Formula	Case	Functional	Remark	Result
elementary step H* + Ta(CH3CH(CH2)CH3)I4* → CH3CH(CH3)CH3* + TaI4* on Al3Ta(110) (Al termination)	-	harmonic transition-state theory on rev-vdW-DF2	this method missed its lab check on barriers	log10 of the forward reaction rate per site in s⁻¹ at unit coverages and 200 °C 7.3; log10 of the forward reaction rate per site in s⁻¹ at unit coverages and 300 °C 8.3; log10 of the forward reaction rate per site in s⁻¹ at unit coverages and 400 °C 9.0; log10 of the reverse rate coefficient in s⁻¹ per surface site at 300 °C, for unit coverages of the reacting species -7.0
elementary step Ti(NH2)F3* → TiF3* + NH2* on TiN(100) with mixed N/Ti termination	-	harmonic transition-state theory on RPBE//rev-vdW-DF2	-	log10(k_f/s⁻¹) at 200 °C -4.7; log10(k_f/s⁻¹) at 300 °C -1.4; log10(k_f/s⁻¹) at 400 °C 0.9; log10 of the reverse rate coefficient in s⁻¹ per surface site at 300 °C, for unit coverages of the reacting species 10.3
surface reaction Al(C2H5)3Cl(ads) + CoCl(ads) → Al(C2H5)2Cl(ads) + Co(C2H5)Cl(ads) on Al/Co-terminated CoAl(110)	-	harmonic transition-state theory on RPBE//rev-vdW-DF2	the program warned about an electronic state; the path may rise further; the barrier may be far too high, as the path may not begin at the reactant's lowest pose; only an estimate, as no saddle converged; further bonds break past the saddle	log10 of the forward reaction rate per site in s⁻¹ at unit coverages and 200 °C 8.1; log10 of the forward reaction rate per site in s⁻¹ at unit coverages and 300 °C 9.4; log10 of the forward reaction rate per site in s⁻¹ at unit coverages and 400 °C 10.2; log10 of the reverse rate coefficient in s⁻¹ per surface site at 300 °C, for unit coverages of the reacting species 0.3
elementary step SiCl2* → SiCl* + Cl* on CO-covered Rh(111) with 7.9 preadsorbed CO per nm²	1.01 nm² cell	harmonic transition-state theory on RPBE//rev-vdW-DF2	-	log10(k_f/s⁻¹) at 200 °C 7.2; log10(k_f/s⁻¹) at 300 °C 8.2; log10(k_f/s⁻¹) at 400 °C 8.9; log10 of the reverse rate coefficient in s⁻¹ per surface site at 300 °C, for unit coverages of the reacting species 7.8
the reaction NH3* → NH2* + H* on Si-terminated MnP-type RhSi(011) (axes b < a < c)	-	harmonic transition-state theory on optB88-vdW//rev-vdW-DF2	the same calculation in rev-vdW-DF2 missed its lab check on barriers	log10(k_f/s⁻¹) at 200 °C 5.3; log10(k_f/s⁻¹) at 300 °C 6.6; log10(k_f/s⁻¹) at 400 °C 7.4; log10 of the reverse rate coefficient in s⁻¹ per surface site at 300 °C, for unit coverages of the reacting species 4.3; log₁₀ of the surface reaction probability per collision from the gas phase at 300 °C -0.2
N(CH3)2 group transfer from adsorbed Al(N(CH3)2)(C2H5)2 to the Al-terminated Al3Ti(110) surface leaving adsorbed Al(C2H5)2	-	harmonic transition-state theory on rev-vdW-DF2	this method missed its lab check on barriers	log10(k_f/s⁻¹) at 200 °C 2.4; log10(k_f/s⁻¹) at 300 °C 4.3; log10(k_f/s⁻¹) at 400 °C 5.6; log10 of the reverse rate coefficient in s⁻¹ per surface site at 300 °C, for unit coverages of the reacting species 3.6; log₁₀ of the surface reaction probability per collision from the gas phase at 300 °C -0.1
step in which adsorbed CCH2CH2C and adsorbed O react to give adsorbed CCH2CHC and adsorbed OH on Ru(0001)	-	harmonic transition-state theory on RPBE//rev-vdW-DF2	-	log10 of the forward reaction rate per site in s⁻¹ at unit coverages and 200 °C -3.7; log10 of the forward reaction rate per site in s⁻¹ at unit coverages and 300 °C -0.9; log10 of the forward reaction rate per site in s⁻¹ at unit coverages and 400 °C 1.2; log10 of the reverse rate coefficient in s⁻¹ per surface site at 300 °C, for unit coverages of the reacting species 4.4
loss of the CH3C(CH2)C(CH2)CH2 ligand from Ru(CH3C(CH2)C(CH2)CH2)* to give Ru* + CH3C(CH2)C(CH2)CH2* on the Al termination of RuAl(100)	-	harmonic transition-state theory on optB88-vdW//rev-vdW-DF2	the same calculation in rev-vdW-DF2 missed its lab check on barriers; DFT didn't follow the whole path	log10(k_f/s⁻¹) at 200 °C -1.6; log10(k_f/s⁻¹) at 300 °C 1.1; log10(k_f/s⁻¹) at 400 °C 3.0; log10 of the reverse rate coefficient in s⁻¹ per surface site at 300 °C, for unit coverages of the reacting species 5.7
Mo(NH)(PF3)(ad) → MoN(PF3)(ad) + H(ad) on β-Mo2N(001) (Mo/N-terminated)	-	harmonic transition-state theory on rev-vdW-DF2	this method missed its lab check on barriers; the barrier may be far too high, as the path may not begin at the reactant's lowest pose	log10(k_f/s⁻¹) at 200 °C 0.1; log10(k_f/s⁻¹) at 300 °C 2.5; log10(k_f/s⁻¹) at 400 °C 4.2; log10 of the reverse rate coefficient in s⁻¹ per surface site at 300 °C, for unit coverages of the reacting species 2.6
decomposition of adsorbed Al(CH3CH(CH2)CH3)F to adsorbed AlF and CH3CH(CH2)CH3 on the Al/Rh termination of RhAl(110)	-	harmonic transition-state theory on r2SCAN+rVV10//rev-vdW-DF2	the same calculation in rev-vdW-DF2 missed its lab check on barriers	log10(k_f/s⁻¹) at 200 °C 8.5; log10(k_f/s⁻¹) at 300 °C 9.2; log10(k_f/s⁻¹) at 400 °C 9.7; log10 of the reverse rate coefficient in s⁻¹ per surface site at 300 °C, for unit coverages of the reacting species 9.5
reaction Si(CH3)3(OC(CF3)(CHC(CF3)(O)))* → hfac* + Si(CH3)3* on Ir(111)	hfac: hexafluoroacetylacetonate	harmonic transition-state theory on RPBE//rev-vdW-DF2	the reactant is unbound in this method, so this means little	log10(k_f/s⁻¹) at 200 °C -1.7; log10(k_f/s⁻¹) at 300 °C 0.8; log10(k_f/s⁻¹) at 400 °C 2.6
surface reaction SiCl3OCH(CH2N(CH3)2)(CH3)(ads) → dmap(ads) + SiCl3(ads) on δ-Ni2Si(100) (Ni termination, b < a < c)	dmap: 1-dimethylamino-2-propoxide	harmonic transition-state theory on r2SCAN+rVV10//rev-vdW-DF2	the same calculation in rev-vdW-DF2 missed its lab check on barriers; it probably has a faster way to split; DFT didn't follow the whole path	log10(k_f/s⁻¹) at 200 °C 3.0; log10(k_f/s⁻¹) at 300 °C 4.6; log10(k_f/s⁻¹) at 400 °C 5.8; log10 of the reverse rate coefficient in s⁻¹ per surface site at 300 °C, for unit coverages of the reacting species -3.0; log₁₀ of the surface reaction probability per collision from the gas phase at 300 °C 0.0
H atom transfer from adsorbed CH3CNC(CH2)CH2 to the Al-terminated θ-CuAl2(001) surface, leaving CH2C(CH2)NCCH2*	-	harmonic transition-state theory on optB88-vdW//rev-vdW-DF2	the same calculation in rev-vdW-DF2 missed its lab check on barriers; the surface itself rearranges	log10(k_f/s⁻¹) at 200 °C 4.5; log10(k_f/s⁻¹) at 300 °C 6.0; log10(k_f/s⁻¹) at 400 °C 7.0; log10 of the reverse rate coefficient in s⁻¹ per surface site at 300 °C, for unit coverages of the reacting species 6.1
the reaction SiBr2N(CH3)2* → N(CH3)2* + SiBr2* on Si-terminated ZrSi2(021) (axes c < a < b)	-	harmonic transition-state theory on RPBE//rev-vdW-DF2	-	log10(k_f/s⁻¹) at 200 °C 6.0; log10(k_f/s⁻¹) at 300 °C 7.1; log10(k_f/s⁻¹) at 400 °C 7.9; log10 of the reverse rate coefficient in s⁻¹ per surface site at 300 °C, for unit coverages of the reacting species 3.3
SiIOCH(CH3)2* → SiOCH(CH3)2* + I* on the Si-terminated C54-TiSi2(111) surface	-	harmonic transition-state theory on RPBE//rev-vdW-DF2	no saddle, as the path falls straight to the products	log10(k_f/s⁻¹) at 200 °C 6.3; log10(k_f/s⁻¹) at 300 °C 7.4; log10(k_f/s⁻¹) at 400 °C 8.1; log10 of the reverse rate coefficient in s⁻¹ per surface site at 300 °C, for unit coverages of the reacting species 8.2
surface dissociation step IrHF5* + * → IrF5* + H* on Al/Ir-terminated IrAl(110)	-	harmonic transition-state theory on RPBE//rev-vdW-DF2	-	log10(k_f/s⁻¹) at 200 °C 12.2; log10(k_f/s⁻¹) at 300 °C 12.4; log10(k_f/s⁻¹) at 400 °C 12.5; log10 of the reverse rate coefficient in s⁻¹ per surface site at 300 °C, for unit coverages of the reacting species 2.6
the reaction Ta(NH2)I2* → TaI2* + NH2* on N-terminated ε-TaN(10-11)	-	harmonic transition-state theory on r2SCAN+rVV10//rev-vdW-DF2	the same calculation in rev-vdW-DF2 missed its lab check on barriers	log10(k_f/s⁻¹) at 200 °C 5.6; log10(k_f/s⁻¹) at 300 °C 6.9; log10(k_f/s⁻¹) at 400 °C 7.8; log10 of the reverse rate coefficient in s⁻¹ per surface site at 300 °C, for unit coverages of the reacting species 3.5
Nb(CH3)Cl2(ads) → NbCl2(ads) + CH3(ads) on NbSi2(10-12) with Si termination	-	harmonic transition-state theory on optB88-vdW//rev-vdW-DF2	the same calculation in rev-vdW-DF2 missed its lab check on barriers; the surface itself rearranges	log10(k_f/s⁻¹) at 200 °C 5.8; log10(k_f/s⁻¹) at 300 °C 7.1; log10(k_f/s⁻¹) at 400 °C 8.0; log10 of the reverse rate coefficient in s⁻¹ per surface site at 300 °C, for unit coverages of the reacting species 3.9
*SiCl2CH2CHCH2 → *SiClCH2CHCH2 + *Cl on CoSi2(111) (Si-terminated)	-	harmonic transition-state theory on rev-vdW-DF2	this method missed its lab check on barriers	log10(k_f/s⁻¹) at 200 °C 8.4; log10(k_f/s⁻¹) at 300 °C 9.2; log10(k_f/s⁻¹) at 400 °C 9.7; log10 of the reverse rate coefficient in s⁻¹ per surface site at 300 °C, for unit coverages of the reacting species 10.7
AlCl2* → AlCl* + Cl* on W(110)	-	harmonic transition-state theory on rev-vdW-DF2	this method missed its lab check on barriers; a pose with a barely broken bond is lower	log10(k_f/s⁻¹) at 200 °C 12.8; log10(k_f/s⁻¹) at 300 °C 12.9; log10(k_f/s⁻¹) at 400 °C 12.9
the reaction MoOBr2* → MoBr2* + O* on Si-terminated tetragonal MoSi2(112)	-	harmonic transition-state theory on RPBE//rev-vdW-DF2	-	log10(k_f/s⁻¹) at 200 °C 10.0; log10(k_f/s⁻¹) at 300 °C 10.5; log10(k_f/s⁻¹) at 400 °C 10.8; log10 of the reverse rate coefficient in s⁻¹ per surface site at 300 °C, for unit coverages of the reacting species 4.1
the reaction SiI3N(CH3)2* → N(CH3)2* + SiI3* on Si-terminated Mo3Si(110)	-	harmonic transition-state theory on optB88-vdW//rev-vdW-DF2	the same calculation in rev-vdW-DF2 missed its lab check on barriers; an adsorbate has partly split	log10(k_f/s⁻¹) at 200 °C 10.1; log10(k_f/s⁻¹) at 300 °C 10.7; log10(k_f/s⁻¹) at 400 °C 11.0
CNCNC* → CNC* + CN* on Ni(111)	-	harmonic transition-state theory on optB88-vdW//rev-vdW-DF2	the same calculation in rev-vdW-DF2 missed its lab check on barriers	log10(k_f/s⁻¹) at 200 °C 6.8; log10(k_f/s⁻¹) at 300 °C 8.0; log10(k_f/s⁻¹) at 400 °C 8.9; log10 of the reverse rate coefficient in s⁻¹ per surface site at 300 °C, for unit coverages of the reacting species 6.2
the reaction CH3CH(CH3)NCH* → CH3C(CH3)NCH* + H* on Ni/Si-terminated NiSi(111)	-	harmonic transition-state theory on rev-vdW-DF2	this method missed its lab check on barriers	log10(k_f/s⁻¹) at 200 °C 3.0; log10(k_f/s⁻¹) at 300 °C 4.7; log10(k_f/s⁻¹) at 400 °C 5.8; log10 of the reverse rate coefficient in s⁻¹ per surface site at 300 °C, for unit coverages of the reacting species 2.8
step in which adsorbed CH2C and adsorbed O react to give adsorbed CHC and adsorbed OH on Mo(111)	-	harmonic transition-state theory on optB88-vdW//rev-vdW-DF2	the same calculation in rev-vdW-DF2 missed its lab check on barriers	log10 of the forward reaction rate per site in s⁻¹ at unit coverages and 200 °C 3.4; log10 of the forward reaction rate per site in s⁻¹ at unit coverages and 300 °C 5.0; log10 of the forward reaction rate per site in s⁻¹ at unit coverages and 400 °C 6.2; log10 of the reverse rate coefficient in s⁻¹ per surface site at 300 °C, for unit coverages of the reacting species 4.8
formation of Ti(CH3)Cl2* and C2H6* from Ti(C2H5)(CH3)Cl2* and H* on Al-terminated γ-TiAl(110)	-	harmonic transition-state theory on optB88-vdW//rev-vdW-DF2	the same calculation in rev-vdW-DF2 missed its lab check on barriers; a much lower path may exist	log10 of the forward reaction rate per site in s⁻¹ at unit coverages and 200 °C -1.0; log10 of the forward reaction rate per site in s⁻¹ at unit coverages and 300 °C 1.6; log10 of the forward reaction rate per site in s⁻¹ at unit coverages and 400 °C 3.4; log10 of the reverse rate coefficient in s⁻¹ per surface site at 300 °C, for unit coverages of the reacting species 0.9
reaction Ru(chd)(CO)3* → Ru(chd)(CO)2* + CO* on Ru/Si-terminated CsCl-type RuSi(110)	chd: 1,3-cyclohexadiene	harmonic transition-state theory on r2SCAN+rVV10//rev-vdW-DF2	the same calculation in rev-vdW-DF2 missed its lab check on barriers; DFT didn't follow the whole path; the saddle is mainly another motion than the bond's breaking	log10(k_f/s⁻¹) at 200 °C 10.2; log10(k_f/s⁻¹) at 300 °C 10.5; log10(k_f/s⁻¹) at 400 °C 10.7; log10 of the reverse rate coefficient in s⁻¹ per surface site at 300 °C, for unit coverages of the reacting species -10.4; log₁₀ of the surface reaction probability per collision from the gas phase at 300 °C -0.7
the reaction AlH2I* → AlH2* + I* on Cu(111)	-	harmonic transition-state theory on RPBE//rev-vdW-DF2	-	log10(k_f/s⁻¹) at 200 °C 11.7; log10(k_f/s⁻¹) at 300 °C 11.8; log10(k_f/s⁻¹) at 400 °C 12.0; log10 of the reverse rate coefficient in s⁻¹ per surface site at 300 °C, for unit coverages of the reacting species 12.1; log₁₀ of the surface reaction probability per collision from the gas phase at 300 °C 0.0
*Al(N(CH3)2)3Br → *Al(N(CH3)2)2Br + *N(CH3)2 on Al3Sc(111) (Al/Sc termination)	-	harmonic transition-state theory on r2SCAN+rVV10//rev-vdW-DF2	the same calculation in rev-vdW-DF2 missed its lab check on barriers	log10(k_f/s⁻¹) at 200 °C 7.6; log10(k_f/s⁻¹) at 300 °C 8.6; log10(k_f/s⁻¹) at 400 °C 9.4; log10 of the reverse rate coefficient in s⁻¹ per surface site at 300 °C, for unit coverages of the reacting species 6.0
reaction Ir(cyclo[CCHCHCHCH])(CO)2* → Ir(CO)2* + cyclo[CCHCHCHCH]* on Si-terminated IrSi(011) (axes b < a < c)	-	harmonic transition-state theory on optB88-vdW//rev-vdW-DF2	the same calculation in rev-vdW-DF2 missed its lab check on barriers	log10(k_f/s⁻¹) at 200 °C 7.0; log10(k_f/s⁻¹) at 300 °C 8.2; log10(k_f/s⁻¹) at 400 °C 9.1; log10 of the reverse rate coefficient in s⁻¹ per surface site at 300 °C, for unit coverages of the reacting species 5.1